Computed values

- the reaction IrF* → Ir* + F* on Ir(211) precovered with 5.5 H per nm², 1.09 nm² cell: RPBE//rev-vdW-DF2 activation barrier from the adsorbed reactant 1.13 eV, reverse activation barrier from the separately adsorbed products 0.06 eV, energy of the transition state less that on the clean surface, both relative to the gas 0.90 eV
- the reaction MoCl5* → MoCl4* + Cl* on Mo(110): r2SCAN+rVV10//rev-vdW-DF2 (remark: the same calculation in rev-vdW-DF2 missed its lab check; the path may rise further; it probably has a faster way to split; only an estimate, as no saddle converged; further bonds break past the saddle) activation barrier from the adsorbed reactant 0.11 eV, energy of the transition state relative to the gas-phase reactant -6.84 eV
- the reaction BC* → B* + C* on Al/Ir-terminated IrAl(110): r2SCAN+rVV10//rev-vdW-DF2 (remark: the same calculation in rev-vdW-DF2 missed its lab check) activation barrier from the adsorbed reactant 1.30 eV
- the reaction CH3CH2CH2CH* → CH3CH2CH2C* + H* on Ru(0001): RPBE//rev-vdW-DF2 activation barrier from the adsorbed reactant 0.06 eV
- the reaction CH2CCHC(CH2)O* → CH2CCHCCH2* + O* on Ni/Si-terminated NiSi(010) (axes b < a < c): rev-vdW-DF2 (remark: this method missed its lab check) activation barrier from the adsorbed reactant 1.00 eV
- PF2* → PF* + F* on Al/Rh-terminated RhAl(110): optB88-vdW//rev-vdW-DF2 (remark: the same calculation in rev-vdW-DF2 missed its lab check; the saddle has no imaginary mode on a rigid slab) activation barrier from the adsorbed reactant 0.26 eV
- CCHCHCHC* → CHCHCHC* + C* on Al-terminated θ-CuAl2(001): RPBE//rev-vdW-DF2 activation barrier from the adsorbed reactant 1.38 eV
- NH2N* → NH2* + N* on ε-TaN(10-11) (N-terminated): r2SCAN+rVV10//rev-vdW-DF2 (remark: the same calculation in rev-vdW-DF2 missed its lab check) activation barrier from the adsorbed reactant 0.49 eV
- dissociation of adsorbed cyclo[C(CF3)CHC(CF3)OSiHO] into cyclo[C(CF3)CHC(CF3)OSiO]* and H* on Rh(111): r2SCAN+rVV10//rev-vdW-DF2 (remark: the same calculation in rev-vdW-DF2 missed its lab check; the slab's lower magnetic state isn't used) activation barrier from the adsorbed reactant 0.40 eV
- reaction Al(iPr-amd)Cl* → Al(iPr-amd)* + Cl* on Al/Ni-terminated NiAl(110), iPr-amd: N,N'-diisopropylacetamidinate: rev-vdW-DF2 (remark: this method missed its lab check) activation barrier from the adsorbed reactant 0.40 eV
- decomposition of adsorbed Al(N(CH3)2)2Cl to adsorbed Al(N(CH3)2)2 and adsorbed Cl on CoAl(110) terminated by both Al and Co: r2SCAN+rVV10//rev-vdW-DF2 (remark: the same calculation in rev-vdW-DF2 missed its lab check; the barrier may be far too high, as the path may not begin at the reactant's lowest pose; the slab's lower magnetic state isn't used) activation barrier from the adsorbed reactant 0.23 eV, energy of the transition state relative to the gas-phase reactant -2.46 eV
- reaction Ti(CH3CH(CH3)O)(CH3C(CH3)O)* → Ti(CH3CH(CH3)O)* + CH3C(CH3)O* on Si/Ti-terminated C54-TiSi2(131) (axes a < b < c): optB88-vdW//rev-vdW-DF2 (remark: the same calculation in rev-vdW-DF2 missed its lab check; the saddle has no imaginary mode on a rigid slab; the barrier may be too low, as DFT didn't follow the whole path) activation barrier from the adsorbed reactant 1.87 eV